Computed values

r²SCAN+rVV10 gives Sc₆IrO₁₂ (No. 148) a largest atomic moment of 1.18 μB, a magnetisation of 0.00 T and a lead of parallel spins over the best other order of -5 meV per magnetic atom.

r²SCANh predicts that Cu8Cd3Sn4MoTe8Se8 (Imm2) has a largest atomic moment of 1.13 μB and a magnetisation of 0.02 T.

r²SCAN+rVV10 predicts that TlNiS (No. 88) (remark: the magnetic order is undecided) has a largest atomic moment of 0.77 μB, a magnetisation of 0.19 T, a size of the spin polarisation at Fermi level of 3 % and a lead of parallel spins over the best other order of 1 meV per magnetic atom.

r²SCAN+U gives Ni₃Fe₄(PO₄)₆ (No. 2) a largest atomic moment of 3.96 μB, a magnetisation of 0.00 T and a lead of parallel spins over the best other order of -17 meV per magnetic atom.

r²SCAN+U predicts that MgVO₃ (No. 2) has a largest atomic moment of 0.74 μB, a magnetisation of 0.00 T and a lead of parallel spins over the best other order of -4 meV per magnetic atom.

r²SCAN+U predicts that BaMn₂Fe₄O₁₁ (No. 9) has a largest atomic moment of 3.95 μB, a magnetisation of 0.36 T and a lead of parallel spins over the best other order of -150 meV per magnetic atom.

HSE06 gives Ba2YCoO5 (P21/c) a largest atomic moment of 2.85 μB, a magnetisation of 0.00 T and a lead of parallel spins over the best other order of -2 meV per magnetic atom.

r2SCAN predicts that Rh₂MnGa (No. 225) has a largest atomic moment of 3.86 μB, a magnetisation of 0.00 T, a size of the spin polarisation at Fermi level of 0.00 % and a lead of parallel spins over the best other order of -31 meV per magnetic atom.